Computed values

At the spin-polarised G0W0@r2SCAN (with PBEsol+U's spin-orbit coupling added) level, potassium vanadium oxide (K3V3O8) (P-3m1, No. 164) (start: r²SCAN) shows a QP gap Eg (G0W0/r2SCAN, with spin-orbit interaction) of 1.79 eV, a CBM spin splitting (G0W0+SOC, r²SCAN starting point) of 0.00 eV and a spin-orbit-corrected offset of the lowest empty d level above EC in single-shot GW starting from r2SCAN of 0.00 eV. At the spin-polarised G0W0@r2SCAN (with r2SCAN+U's spin-orbit coupling added) level, magnesium vanadium oxide (MgVO3) (Cmcm, No. 63) (start: r²SCAN) shows a QP gap Eg (G0W0/r2SCAN, with spin-orbit interaction) of 3.59 eV, a CBM spin splitting (G0W0+SOC, r²SCAN starting point) of 0.00 eV and a spin-orbit-corrected offset of the lowest empty d level above EC in single-shot GW starting from r2SCAN of 0.00 eV.